Compound, Symmetry, System, Theory, Remark, Density of states within about 0.2 eV of the Fermi level [states/eV per atom]
F6 Ti1 Y1, Fm-3m, "(001) surface, 12.4 Å film", r²SCAN, "doubtful: the run may have ended in a false, metastable or unconverged electronic or spin state", 0.391